Simulation summary

1. intermediate minimum on the potential energy surface for the gas-phase oxidative addition Ru(CO)3 + GeH4 → RuH(GeH3)(CO)3, in the singlet state, with the new bonds and those yet to be cleaved: ωB97X-V Ru-H distance (additional bond between the two reactants) 1.90 Å, Ru-H Mayer bond order (additional bond between the two reactants) 0.27, total Hirshfeld charge on the first reactant's atoms -0.11 e
2. ligand redistribution RuH2Cl2(g) + AlH3(g) → RuH3Cl(g) + AlH2Cl(g): ωB97X-D3(BJ) (remark: a species has a lower, rearranged form; a species is a high-lying singlet, not what would really form) Ru-H distance (new bond in the first product) 1.52 Å, Ru-H Mayer bond order (new bond in the first product) 0.82, Hirshfeld charge on the Ru in the first product 0.36 e